Simulation summary

1. uncovered W(110) substrate, one impact of a neutral 50 eV Ar atom, incident along the normal, aimed at a point 0.1 Å from the middle of the widest gap between the top atoms, on a line that passes 1.57 Å from W at the top and 1.73 Å from W at the top, slab at 0 K: r²SCAN molecular dynamics (remark: one trajectory, not a mean) maximum depth d_max of Ar below the topmost host atom (negative above it) 0.86 angstrom, shortest distance reached between the projectile and any tungsten atom 1.48 angstrom, maximum W recoil energy in the slab 13.71 eV
2. fluorinated monoclinic HfO2(-111), with 18.3 F per nm², after 4.6 exchanges per nm² of O for 2 F, one impact of a neutral 50 eV Ar atom, incident along the normal, on a line that passes 0.85 Å from F 2.1 Å below the top and 1.61 Å from Hf 2.9 Å below the top, slab at 0 K: r²SCAN molecular dynamics (remark: one trajectory, not a mean) maximum depth d_max of Ar below the topmost host atom (negative above it) 3.35 angstrom, shortest distance reached between the projectile and any fluorine atom 1.49 angstrom, shortest distance reached between the projectile and any hafnium atom 1.96 angstrom, shortest distance reached between the projectile and any oxygen atom 2.37 angstrom, maximum O recoil energy in the slab 4.69 eV, maximum Hf recoil energy in the slab 1.33 eV
3. reconstructed F-terminated a-SiO₂ surface, one impact of a neutral 25 eV Ar atom, incident along the normal, aimed at a point 0.1 Å from the highest atom, which is F, on a line that passes 0.10 Å from F 0.8 Å above the top and 1.02 Å from Si 0.4 Å below the top, slab at 0 K: r²SCAN molecular dynamics (remark: the slab is thin for this impact; one trajectory, not a mean; a learned potential made the glass) maximum depth d_max of Ar below the topmost host atom (negative above it) 3.20 angstrom
4. bare (0001) surface of β-Si₃N₄ in a reconstructed form, one impact of a neutral 25 eV Ar atom, incident along the normal, aimed at a point 0.1 Å from the highest Si atom, on a line that passes 0.10 Å from Si 0.6 Å below the top and 1.66 Å from N at the top, slab at 0 K: r²SCAN molecular dynamics (remark: one trajectory, not a mean) maximum depth d_max of Ar below the topmost host atom (negative above it) -0.59 angstrom, shortest distance reached between the projectile and any nitrogen atom 2.04 angstrom, shortest distance reached between the projectile and any silicon atom 1.49 angstrom, maximum Si recoil energy in the slab 8.73 eV, maximum N recoil energy in the slab 4.35 eV